Calculated properties

r²SCAN predicts that Ca2Si (P4/nmm) has a volumetric mass density of 2.08 g/cm^3, a decomposition energy (negative if stable) of 103 meV atom⁻¹ and a cohesive energy Ec of 3.39 eV atom⁻¹. When Ca2Si (PbCl2 type, Pnma) is measured, the density is 2.17 g/cm³.
r²SCAN gives triclinic Zn2MoTc2N6 (P1, no. 1) a volumetric mass density of 7.46 g/cm^3, a decomposition energy (negative if stable) of 45 meV atom⁻¹ and a cohesive energy Ec of 4.76 eV atom⁻¹.
r2SCAN+U predicts that triclinic Mn2HfWO6 (P1, no. 1) has an atomic volume of 12.0 Å³/atom.
r2SCAN+rVV10 gives monoclinic IrI2Br2 (C2/m, no. 12) an E_form of -0.16 eV atom⁻¹.
r2SCAN+U gives orthorhombic Cu2In2O5 (Pna2_1, no. 33) a net magnetization of 0.00 Bohr magnetons per atom.
r2SCAN+rVV10 predicts that orthorhombic W2P5 (Pnma, no. 62) (nonmagnetic calculation) has an atomic volume of 14.9 Å³/atom.
r²SCAN gives orthorhombic PrH3 (Imm2, no. 44) an atomic volume of 10.5 Å³/atom.
r2SCAN+U predicts that FeCrO3 (R-3) has an atomic volume of 10.7 Å³/atom.